U2N2Se in P-3m1, (0001) surface, ending in half a plane of Se over U by DFT (r2SCAN) -> E_vac − E_F 4.83 eV